Simulation summary

BiOSbSr4 (Cmcm) / r²SCAN + SOC / hole-band spin splitting: 0.00 meV / k-linear spin-splitting coefficient of the valence band: 0.00 eV Å / spin splitting of the conduction band: 0.00 meV / conduction-band spin-splitting coefficient α: 0.00 eV Å
OsPtSb2Zr2 (I-42d) / r²SCAN / Zr 4d PDOS per atom integrated over occupied states: 3.0 / centre of gravity of the occupied Zr 4d states with respect to the top of the valence band: -2.13 eV / Os 5d PDOS per atom integrated over occupied states: 7.3 / centre of gravity of the occupied Os 5d states with respect to the top of the valence band: -2.00 eV / Pt 5d PDOS per atom integrated over occupied states: 8.9 / centre of gravity of the occupied Pt 5d states with respect to the top of the valence band: -3.97 eV
NaLiTl2F8 (P2/m) / r²SCAN / electron effective mass along the b axis: 0.45 m0 / electron effective mass at 5° from the c axis: 0.46 m0 / me* (5° from a*): 0.64 m0
CrF8Hg2 (C2/m) / r²SCAN+U+rVV10 shifted to the HSE06 gap / refractive index in the long-wavelength limit: 1.74 / electronic dielectric constant: 3.04 / refractive index at 589 nm: 1.79 / static electronic birefringence: 0.094 / birefringence Δn at 589 nm: 0.105 / Abbe value: 15
SnTa2O6 (C2/m) / r²SCAN / bulk modulus divided by modulus of rigidity: 2.14 / longitudinal elastic wave velocity (vl): 4.72 km/s / S-wave velocity VS: 2.53 km/s / average sound velocity: 2.83 km/s / θ_Debye: 345 K / κph,min: 0.92 W m-1 K-1
Cl2O7Pr2Ta2 (C2/m) / r²SCAN / average volume of praseodymium atoms by Bader partitioning: 16.6 Å³ / average volume of tantalum atoms by Bader partitioning: 9.4 Å³ / average volume of oxygen atoms by Bader partitioning: 13.1 Å³ / average volume of chlorine atoms by Bader partitioning: 25.2 Å³
ScCm2TaO7 (Imma) / r²SCAN / net magnetic moment: 0.00 μB per formula unit
Au4Cu2GaSb (R-3m) / r²SCAN / Re(ε) at 633 nm: -16 / dielectric loss factor ε″ at 633 nm wavelength: 19
CoC8O4F4·4H2O (P-1) / HSE / calculated bandgap energy: 4.0 eV
AsLaNNi (P4/nmm) / r²SCAN / unscreened Drude plasma frequency ħω_p: 3.35 eV / smallest eigenvalue of the unscreened plasma frequency tensor: 2.15 eV / first (lowest) plasmon energy: 13.97 eV / αs (opaque sample): 62 % / luminous transmittance of a 10 nm thick film: 48 % / spectral width of the indefinite-permittivity range: 0.00 eV
CoCr2Rh9 (P4/mmm) / r²SCAN / nearest-neighbour Co–Rh distance: 2.65 angstrom / first-neighbor distance r(Rh–Rh): 2.65 angstrom / nearest-neighbour Cr–Rh distance: 2.67 angstrom
CuPt9Ti2 (P4/mmm) / r²SCAN / Ti 3d PDOS per atom integrated over occupied states: 2.8 / mean energy of the filled titanium 3d states measured from the Fermi level: -3.08 eV / Pt 5d PDOS per atom integrated over occupied states: 8.9 / mean energy of the filled platinum 5d states measured from the Fermi level: -3.72 eV / Cu 3d PDOS per atom integrated over occupied states: 9.7 / mean energy of the filled copper 3d states measured from the Fermi level: -2.07 eV